r²SCAN+rVV10 predicts that P2$_1$3 RuSi(100) grown on Fm-3m SrTe(100) has an ideal work of separation of 1.46 J/m², a minimum distance across the interface d$_{min}$ of 2.70 Å and an interface dipole potential of 0.83 eV.

r²SCAN+rVV10 gives Fm-3m Ni(100) on Fm-3m Rh2P(100) an ideal work of separation of 4.71 J/m², a minimum distance across the interface d$_{min}$ of 2.46 Å and a Φ(film) − Φ(substrate) of 0.35 eV.

r²SCAN+rVV10 gives C2/m Nb$_2$Se(001) grown on P-6m2 InSe(0001) (remark: this method failed a lab check: work of separation) an ideal work of separation of 0.44 J/m².

r²SCAN+rVV10 gives Pnma Sr$_2$Si(100) grown on F-43m CdTe(110) an ideal work of separation of 1.18 J/m², a minimum distance across the interface d$_{min}$ of 2.51 Å and an interface dipole potential of -1.90 eV.

r²SCAN+rVV10 gives Fd-3m ZrW2(110) on F-43m TbNiSb(110) (remark: this method failed a lab check: work of separation) an ideal work of separation of 3.18 J/m².

r²SCAN+rVV10 gives Fm-3m HoAs(100) grown on F-43m GaAs(100) (remark: this method failed a lab check: work of separation) an ideal work of separation of 1.22 J/m².

r²SCAN+rVV10 predicts that Pmmn Cu3Al(100) on P-3m1 La2O3(0001) (remark: this method failed a lab check: work of separation) has an ideal work of separation of 1.08 J/m².

r²SCAN+rVV10 gives Ni(001) bonded to TaN(10−11) (ε-TaN structure) an ideal work of separation of 3.83 J/m², a work of adhesion (capped at twice the metal surface energy) of 3.83 J/m², a contact angle (CA) of 72 degrees and an equilibrium interface separation d$_{eq}$ of 1.41 Å.

r²SCAN+rVV10 predicts that Ga(010) bonded to WSi-ended W$_5$Si$_3$(110) (W5Si3 type) has an ideal work of separation of 3.42 J/m², a work of adhesion (capped at twice the metal surface energy) of 2.64 J/m², a contact angle (CA) of 0 degrees and an equilibrium interface separation d$_{eq}$ of 1.64 Å.

r²SCAN+rVV10 gives P-3m1 HfS$_2$(0001) grown on Fm-3m GeTe(111) an ideal work of separation of 0.26 J/m², a minimum distance across the interface d$_{min}$ of 2.94 Å and an interface dipole potential of 0.52 eV.

r²SCAN+rVV10 predicts that La(111) bonded to TiSi$_2$(111) (C49 structure) (remark: this method failed its lab check) has an ideal work of separation of 2.82 J/m², a work of adhesion (capped at twice the metal surface energy) of 1.70 J/m² and a contact angle (CA) of 0 degrees.

r²SCAN+rVV10 predicts that Fd-3m La$_2$Hf$_2$O$_7$(110) grown on F-43m ScPdSb(110) has an ideal work of separation of 0.97 J/m², a minimum distance across the interface d$_{min}$ of 1.89 Å and an interface dipole potential of -1.15 eV.

r²SCAN+rVV10 predicts that P-42$_1$m BaTe$_3$(001) grown on Pnnm FeP$_2$(101) has an ideal work of separation of 1.05 J/m², a minimum distance across the interface d$_{min}$ of 2.56 Å and an interface dipole potential of 0.19 eV.

r²SCAN+rVV10 predicts that I-42d ZnSnAs2(110) on F-43m GaSb(110) has a work of separation W$_{sep}$ of 1.45 J/m², a closest atomic contact across the interface of 2.45 Å and an interface dipole energy of 0.17 eV.

r²SCAN+rVV10 predicts that Fm-3m RbCl(100) on Immm RbO(011) has an ideal work of separation of 0.27 J/m², a minimum distance across the interface d$_{min}$ of 3.12 Å and an interface dipole potential of 0.60 eV.

r²SCAN+rVV10 gives P4/nmm SrTiN$_2$(001) grown on F-43m InP(100) an ideal work of separation of 0.79 J/m², a minimum distance across the interface d$_{min}$ of 2.12 Å and an interface dipole potential of -1.54 eV.

r²SCAN+rVV10 gives F-43m GaSb(110) grown on I-42d CuAlTe$_2$(110), coincidence cell 4 a work of separation W$_{sep}$ of 0.55 J/m², a closest atomic contact across the interface of 2.32 Å and an interface dipole energy of -0.08 eV.

r²SCAN+rVV10 predicts that Fm-3m NiO(100) grown on R-3m CuAlO$_2$(01-12) has an ideal work of separation of 1.95 J/m², a minimum distance across the interface d$_{min}$ of 1.96 Å and an interface dipole potential of -1.07 eV.

r²SCAN+rVV10 gives P6$_3$/m Nb$_3$Se$_4$(10-10) grown on I4/mcm Nb$_5$Si$_3$(100) an ideal work of separation of 2.01 J/m², a minimum distance across the interface d$_{min}$ of 2.47 Å and a Φ(film) − Φ(substrate) of -0.82 eV.

r²SCAN+rVV10 predicts that P4$_2$/mmc PtS(101) grown on F-43m GaN(110) has an ideal work of separation of 1.13 J/m², a minimum distance across the interface d$_{min}$ of 1.73 Å and an interface dipole potential of 0.33 eV.

r²SCAN+rVV10 gives C2/m Ti8Se3(001) on F-43m AlP(110) (remark: this method failed a lab check: work of separation) an ideal work of separation of 2.04 J/m².

r²SCAN+rVV10 predicts that Ag(001) bonded to Ga$_2$O$_3$(01−12) (corundum structure) (remark: this method failed a lab check: a work of adhesion's change between two substrates) has an ideal work of separation of 1.03 J/m², a work of adhesion (capped at twice the metal surface energy) of 1.03 J/m² and a contact angle (CA) of 102 degrees.

r²SCAN+rVV10 predicts that Fm-3m PbTe(111) grown on P-3m1 PtS$_2$(0001) has an ideal work of separation of 0.32 J/m², a minimum distance across the interface d$_{min}$ of 3.07 Å and an interface dipole potential of -0.66 eV.

r²SCAN+rVV10 gives P-62m Pt$_2$Ge(10-10) grown on P2$_1$/c CaTiSiO$_5$(100) (remark: this method failed a lab check: work of separation) an ideal work of separation of 0.80 J/m².